Compound	Space group	System	Theory	Result
Ir1 O6 Pb2 Sr1	#225	-	DFT (LDA)	average DOS within approximately ±0.2 eV of the Fermi level 0.542 states/eV per atom
D022 NbNi3	-	-	WC	average DOS within approximately ±0.2 eV of the Fermi level 0.435 states/eV per atom; average Fermi velocity 3.900 10⁵ m/s
CsCl-type ZrCu	-	(001)-plane biaxial strain: -0.75%	DFT-PBE	average DOS within approximately ±0.2 eV of the Fermi level 1.407 states/eV per atom; average Fermi velocity 2.909 10⁵ m/s; strain energy 0.095 meV per atom
Li1 S6 Ti3	#164	-	DFT-r2SCAN	average DOS within approximately ±0.2 eV of the Fermi level 0.344 states/eV per atom